Calculated properties

PET-OMat-S+D3(BJ) (machine-learned potential) gives a neutral Li-on-S antisite in Li2S (space group Immm) (under +3.6% of biaxial strain in the (110) plane, 24-atom cell, Li-rich) an E_form of 1.94 eV.

GGA-PBEsol gives a neutral Nb-on-Ti antisite (site 2 of 3) in Ti₃NbB₄ (space group Pm, no. 6) ((010) biaxial strain ε = -2.4% (indexed on the ordered crystal's axes), 32 atoms per cell, elemental reference states) (remark: doubtful: it includes the strain energy of another functional's geometry) an E_form of 0.03 eV.

MACE-MPA-0+D3(BJ) (machine-learned potential) predicts that a neutral B-on-P antisite in a sheet of BP (32-atom supercell, P-rich conditions) has an E_form of 1.74 eV.

r²SCAN predicts that a neutral Nb vacancy (site 2 of 2) in HfTa2Nb2C5 (space group Cm) (30-atom cell, from the pure elements) has an E_form of 4.65 eV.

r²SCAN predicts that a neutral Sc-on-Al antisite (site 4 of 7) in ScAl₇N₈ (space group Pm, no. 6) (32-atom supercell, elemental reference states) (remark: doubtful: it includes the strain energy of another functional's geometry) has an E_form of -0.11 eV.

r²SCAN predicts that a neutral Cu interstitial in Si2N2O (space group Cmc21) (30-atom cell, from the pure elements) (remark: doubtful: it includes the strain energy of another functional's geometry) has an E_form of 4.28 eV.

GGA-PBE predicts that a neutral N-on-C antisite in Hf₄C₃N (space group Pm3̄m, no. 221) (32-atom supercell, elemental reference states) has an E_form of -1.69 eV.

PBEsol+D3 predicts that a neutral missing Cd atom (site 4 of 4) in Cd₄ZnTe₅ (space group Cm, no. 8) (30-atom supercell, elemental reference states) (remark: doubtful: it includes the strain energy of another functional's geometry) has an E_form of 2.48 eV.

SevenNet-0 (machine-learned potential) predicts that a neutral missing Mo atom (site 1 of 2) in MoN (space group P6₃/mmc, no. 194) (32-atom supercell, Mo-rich conditions) has an E_form of 0.93 eV.

PET-OMAD-S (machine-learned potential) gives a neutral Ru-on-Nb antisite in Nb₂RuPt (space group P4/mmm, no. 123) (32-atom supercell, elemental reference states) an E_form of 0.14 eV.

GGA-PBE predicts that a neutral Ge-on-Si antisite (site 4 of 13) in GeSi₁₃ (space group Cm, no. 8) (42-atom supercell, Si-rich conditions) (remark: doubtful: it includes the strain energy of another functional's geometry) has an E_form of -0.06 eV.

LDA predicts that a neutral missing Ni atom in Ni₃Si (space group Pm3̄m, no. 221) (32-atom supercell, Si-rich conditions) (remark: doubtful: it includes the strain energy of another functional's geometry) has an E_form of 1.42 eV.

PET-OMat-S (machine-learned potential) predicts that a neutral missing Zr atom in Zr₄Co₇Si₆ (space group Im3̄m, no. 229) (34-atom supercell, elemental reference states) has an E_form of 3.82 eV.

r2SCAN+D4 predicts that a neutral missing Mg atom in MgAl₂SiO₆ (space group P3̄m1, no. 164) (40-atom supercell, elemental reference states) (remark: doubtful: it includes the strain energy of another functional's geometry) has an E_form of 10.03 eV.

LDA gives a neutral As-on-P antisite in Ga₃As₂P (space group I4̄m2, no. 119) (30-atom supercell, elemental reference states) (remark: doubtful: it includes the strain energy of another functional's geometry) an E_form of 0.10 eV.

r2SCAN+rVV10 gives a neutral Ti vacancy in alpha-Ti (36-atom supercell, elemental reference states) (remark: doubtful: it includes the strain energy of another functional's geometry) an E_form of 2.45 eV. In the lab, Ti (P63/mmc) shows a vacancy formation energy of 1.27 eV.